DFT results

DFT-PBEsol predicts that trigonal GaVC2 (P3m1) ((0001) plane strained biaxially by +2%, remaining dimensions unchanged) has a strain energy of 10.43 meV per atom and a half-trace of the in-plane stress tensor (compression negative) of 6.946 GPa.
PET-OMat-S (machine-learned potential) gives tetragonal W5Co3Pt2 (P4/mmm) (strained +3% in shear between [001] and [100]) a strain energy of 6.432 meV per atom and a τ of 4.858 GPa.
DFT-PBEsol gives a 2D slab of Ge2SbAlS5 (isotropic in-plane strain of -1.6%) a strain energy of 4.823 meV per atom and a mean in-plane stress (σ_xx + σ_yy)/2 (negative in compression) of -3.470 N/m.
PET-OMat-S (machine-learned potential) predicts that CdMnS2 (C2/m) (+3% biaxial strain in the (001) plane, other dimensions held) has a strain energy of 17.13 meV per atom and a half-trace of the in-plane stress tensor (compression negative) of 4.476 GPa.
GFN1-xTB (tight binding) gives hexagonal TiO2 (P6222) (strained +1.5% in shear between [1-100] and [11-20]) a strain energy of 0.229 meV per atom and a τ of 0.286 GPa.
DFT-PBE predicts that TiN (ε_[001] = -1%, uniaxial) (remark: doubtful: it includes the strain energy of another functional's geometry) has a strain energy of 5.280 meV per atom.
SevenNet-0 (machine-learned potential) gives SrFeNO2 (P4/mmm) (+1% biaxial strain in the (001) plane) a strain energy of 1.476 meV per atom and a half-trace of the in-plane stress tensor (compression negative) of 1.988 GPa.
Tersoff (force field) predicts that trigonal SiGe (P-3m1) ((11-20) biaxial strain, ε = +2.4%) has a strain energy of 13.34 meV per atom and a half-trace of the in-plane stress tensor (compression negative) of 4.036 GPa.